First-principles data

Within PBE, tetragonal yttrium tantalate in No. 115 (remark: doubtful) is found to have a mean electron mass of 0.71 m_e.